compound & space group & theory & magnetic moment [Bohr magnetons per atom] \\
\hline
hexagonal Pt2Au & P63mc & r2SCAN meta-GGA & 0.00 \\
tetragonal ThAg2 & I4/mmm & DFT (PBEsol) & 0.00 \\